Computed values

compound & method & effective work function [eV] \\
\hline
HfN/HfO$_2$ (2.2 nm)/SiO$_2$ (0.5 nm) with 2 C and 1 N in the oxygen plane and 3 C and 1 vacant site(s) in the second plane & PBEsol interface line-up with HSE06 oxide band edges & 4.08 \\